Computed values

MgCoCl3I (P1) by HSE06 → computed band gap 3.94 eV
YNi2P2 (P4/nmm) by rMS-RPBEl → computed band gap 0.00 eV
TiNbC (P-3m1), P-3m1 configuration, 25% heteroatomic pairs by r2SCAN → computed band gap 0.00 eV
ZrB (Pnma) by HSE06 → computed band gap 0.00 eV; vs observed: ZrB (cubic, Fm-3m): band gap = 0 eV (a metal, no gap)
3R-TaS2 (R3m), (0001) biaxial strain, ε = -1% by BEEF-vdW → computed band gap 0.00 eV
C6Cl2N2S4 (P21/c) by r2SCAN+D3(BJ)-ATM → computed band gap 0.88 eV
ZnSb2 (P-3m1), lattice fixed to that of CdSb2 by LDA → computed band gap 0.00 eV
Na2ZnBr2I2 (P1) by RS-DDH → computed band gap 5.78 eV